r²SCAN run on hexagonal Al5Ba5Pb (space group No. 187) finished: ω_max = 309 1/cm, DOS-weighted average phonon frequency ω_av = 129 1/cm, equivalent Debye temperature for the first phonon frequency moment = 247 K, width of the widest forbidden frequency range between phonon bands = 44 1/cm, zero-point vibrational energy (ZPVE) = 24.0 meV atom⁻¹, constant-volume specific heat capacity at 298 K = 0.255 J/g·K